Simulation summary

BaMg2LaCo (P4/mmm), neutral magnesium monovacancy, 30 atoms per supercell
functional: OFR2
density of states within about 0.4 eV of the Fermi energy: 0.784 states/eV per atom

Mg2Pt5Au (Pbam), neutral gold monovacancy, 32-atom supercell, referenced to the pure elements
functional: PBEsol
formation energy E_f: 1.6 eV

PtNi2B (Cmcm)
functional: PBEsol+DMFT
highest long-lived on-site d-electron moment in the paramagnetic (PM) phase: 0.078 μB
largest instantaneous d-shell magnetic moment: 1.027 μB
mass enhancement m*/m: 1.333

MnFe2Pt2Ni5 (C2/m), molybdenum on the iron site, 1 out of 6
functional: optPBE-vdW
density of states within about 0.4 eV of the Fermi energy: 1.068 states/eV per atom
spin polarisation near the Fermi level: -21.37 %
net magnetic moment of the simulation cell (spin only): 30.77 μB
max. atomic spin moment ms: 3.104 μB

Cd3Se2Te (Imm2), (010) face, t_film = 13.2 Å
functional: HLE17
electron affinity (EA): 5.1 eV

Sc3Ir2CoSn3 (P-62m), neutral Sn-on-Ir antisite, 27-atom cell, from the pure elements
functional: PBEsol
formation energy E_f: 1.0 eV

cinnabar-type HgSe (P3221), silicon on the mercury site, 1 out of 12
functional: sX-LDA
calculated largest energy gap near the Fermi level: 0.229 eV
calculated energy gap between occupied and unoccupied states: 0.229 eV
experiment: undoped HgSe (F-43m): band gap 0.0 eV (zero-gap material)

Ga5P2Sb3 (R3m), (11-20) face, t_film = 6.2 Å
functional: PBEsol
γ_surf: 0.6 J/m^2